Formula  Space group  Functional  Result  measured
K2PbClF6  Fm-3m  DFT (r2SCAN)  ρ 3.387 g/cm3; average nearest-neighbor distance 2.394 Å; length of lattice vector a 9.483 Å; average K-site bond length (12 nearest neighbors) 3.365 Å  -
InBiOF5  C2/m  DFT-PBEsol  ρ 6.169 g/cm3; average nearest-neighbor distance 2.137 Å; length of lattice vector a 9.261 Å; cell length b 6.807 Å; lattice parameter c 8.152 Å; β (conventional cell) 114.4 degrees  -
spinel LiTi2O4  Fd-3m  DFT-PBEsol  ρ 3.792 g/cm3; average nearest-neighbor distance 1.988 Å; length of lattice vector a 8.358 Å; average O-site bond length (4 nearest neighbors) 1.991 Å  a = 8.405 Å (spinel, 300 K)
In2Ga3AlSb6  P3m1  DFT-PBEsol  ρ 5.398 g/cm3; average nearest-neighbor distance 2.677 Å; length of lattice vector a 4.425 Å; lattice parameter c 21.70 Å; average Sb-site bond length (4 nearest neighbors) 2.712 Å  -
C  Ia-3  DFT-PBEsol  ρ 3.620 g/cm3; average nearest-neighbor distance 1.454 Å; length of lattice vector a 4.450 Å; average C-site bond length (4 nearest neighbors) 1.579 Å  C (pyrolytic carbon): density = 2.2 g/cm³ (pyrolytic carbon, high-temperature CVD)
CrFePtNi  P4mm  DFT-PBE  ρ 11.90 g/cm3; average nearest-neighbor distance 2.551 Å; length of lattice vector a 2.623 Å; lattice parameter c 7.334 Å; average Cr-site bond length (12 nearest neighbors) 2.599 Å  -
In2AlSbAs2  P3m1  DFT-PBE  ρ 4.934 g/cm3; average nearest-neighbor distance 2.618 Å; length of lattice vector a 4.370 Å; lattice parameter c 10.75 Å; average Sb-site bond length (4 nearest neighbors) 2.794 Å  -
ZrTiN2  P-6m2  DFT-PBEsol  ρ 6.574 g/cm3; average nearest-neighbor distance 2.175 Å; length of lattice vector a 3.046 Å; lattice parameter c 5.252 Å; average Zr-site bond length (6 nearest neighbors) 2.237 Å  -
LaI3  P63/m  DFT-PBE  ρ 5.202 g/cm3; average nearest-neighbor distance 3.294 Å; length of lattice vector a 9.120 Å; lattice parameter c 4.605 Å; average I-site bond length (11 nearest neighbors) 3.833 Å  LaI3 (Cmcm): density = 5.63 g/cm³
LaPt2GeAs  Pmm2  DFT-PBEsol  ρ 11.72 g/cm3; average nearest-neighbor distance 2.657 Å; length of lattice vector a 4.378 Å; cell length b 4.391 Å; lattice parameter c 9.973 Å; avg. 1NN shell distance (As site) 2.524 Å  -
GeTeSe4  Cmmm  DFT-PBEsol  ρ 5.423 g/cm3; average nearest-neighbor distance 2.609 Å; length of lattice vector a 8.894 Å; cell length b 9.111 Å; lattice parameter c 3.900 Å; avg. 1NN shell distance (Se site) 2.766 Å  -
rutile-type TaO2  -  DFT-PBE  ρ 9.849 g/cm3; average nearest-neighbor distance 2.022 Å; length of lattice vector a 4.997 Å; lattice parameter c 2.876 Å; shortest Ta nearest-neighbor distance 2.022 Å  density = 10 g/cm³ (tetragonal, 298 K), a = 4.709, c = 3.065 Å (tetragonal)